Task: estimate the DFT-PBEsol result for the Σ = 9 [1-10] tilt grain boundary in bcc Ta with asymmetric (552)/(-1-12) interface planes (remark: the same calculation in r2SCAN missed its lab check; may depend on the cell's size).
Answer: grain boundary energy 1.402 J/m²